## La6In2Ge [P-62m]
DFT (r2SCAN) results
mean Bader charge (La): 0.94 e
mean Bader charge (In): -1.79 e
mean Bader charge (Ge): -2.03 e

## Ti<sub>3</sub>FeN [Cmcm, #63]
DFT (r2SCAN) results
mean Bader charge (Ti): 1.28 e
mean Bader charge (Fe): -1.98 e
mean Bader charge (N): -1.85 e

## K<sub>2</sub>CdZnF<sub>6</sub> [Fm-3m, #225]
DFT (r2SCAN) results
mean Bader charge (K): 0.91 e
mean Bader charge (Cd): 1.49 e
mean Bader charge (Zn): 1.52 e
mean Bader charge (F): -0.80 e

## Eu<sub>4</sub>Cd<sub>2</sub>TlPb [P4/mmm, #123]
DFT (r2SCAN) results
mean Bader charge (Eu): 1.18 e
mean Bader charge (Cd): -0.87 e
mean Bader charge (Tl): -1.41 e
mean Bader charge (Pb): -1.56 e